rock-salt TiN (Fm-3m), (001) surface, 10.5 Å film by DFT-r2SCAN -> E<sub>vac</sub> − E<sub>F</sub> 2.7 eV; vs lab value: TiN (Fm-3m): work function = 4.7 eV
ThCr2Si2-type BaPd2As2 (I4/mmm), (100) surface, 8.9 Å film by DFT-PBE -> E<sub>vac</sub> − E<sub>F</sub> 3.7 eV
cubic intermetallic Li<sub>2</sub>AuGa (F-43m, cubic), (1 1 0)-oriented surface, 6.5 Å thick layer by DFT (LDA) -> E<sub>vac</sub> − E<sub>F</sub> 4.0 eV
orthorhombic calcium hafnium silicide CaHfSi<sub>2</sub> (Amm2, orthorhombic), (0 1 0)-oriented surface, 10.0 Å thick layer by DFT-PBEsol -> E<sub>vac</sub> − E<sub>F</sub> 3.2 eV
hexagonal tungsten mononitride (WN) (P6<sub>3</sub>mc, hexagonal), (10-10)-oriented surface, 10.0 Å thick layer by RPBE -> E<sub>vac</sub> − E<sub>F</sub> 4.6 eV; vs lab value: WN (phase not stated): work function = 5 eV (capacitor top electrode material)
tetragonal intermetallic VFe<sub>2</sub>Co (P4/mmm, tetragonal), (1 1 0)-oriented surface, 8.1 Å thick layer by DFT-r2SCAN (remark: doubtful) -> E<sub>vac</sub> − E<sub>F</sub> 4.9 eV
orthorhombic chromium(III) tantalate (CrTaO<sub>4</sub>) (Cmmm, orthorhombic), (1 0 0)-oriented surface, 13.0 Å thick layer by DFT-PBE -> E<sub>vac</sub> − E<sub>F</sub> 5.0 eV
monoclinic titanium vanadium nitride Ti<sub>5</sub>VN<sub>6</sub> (C2/m, monoclinic), (1 0 0)-oriented surface, 18.8 Å thick layer by DFT (LDA) -> E<sub>vac</sub> − E<sub>F</sub> 3.4 eV
orthorhombic intermetallic CaBi<sub>2</sub> (Cmcm, orthorhombic), (0 0 1)-oriented surface, 11.3 Å thick layer by rSCAN -> E<sub>vac</sub> − E<sub>F</sub> 3.9 eV
WMoTe4, As substituting for Te (site 4 of 4) in a sheet, 4.17% As by DFT-PBE -> E<sub>vac</sub> − E<sub>F</sub> 4.4 eV
orthorhombic intermetallic NbMo<sub>2</sub> (Fmmm, orthorhombic), (1 0 0)-oriented surface, 4.8 Å thick layer by RPBE -> E<sub>vac</sub> − E<sub>F</sub> 3.2 eV
monoclinic Nb<sub>2</sub>Cr<sub>2</sub>CN (P2<sub>1</sub>/m, monoclinic), (0 1 0)-oriented surface, 6.1 Å thick layer by DFT-PBEsol (remark: doubtful: a missing or small moment may come from starting with too little spin, or none) -> E<sub>vac</sub> − E<sub>F</sub> 3.9 eV
InSbTe3 (R3m), sheet, 3 layers by PBE+D3(BJ) (remark: doubtful) -> E<sub>vac</sub> − E<sub>F</sub> 4.5 eV
orthorhombic hafnium zirconium carbide Hf<sub>2</sub>ZrC<sub>3</sub> (Immm, orthorhombic), (0 0 1)-oriented surface, 9.8 Å thick layer by DFT-PBE -> E<sub>vac</sub> − E<sub>F</sub> 3.4 eV
YCl, S substituting for Cl in a sheet, 25% S by rSCAN (remark: doubtful) -> E<sub>vac</sub> − E<sub>F</sub> 3.9 eV
PdNb2S3Se3, neutral Nb vacancy (next to 4 S and 3 Se) in a sheet, 27-atom cell by DFT-PBEsol (remark: doubtful) -> E<sub>vac</sub> − E<sub>F</sub> 5.1 eV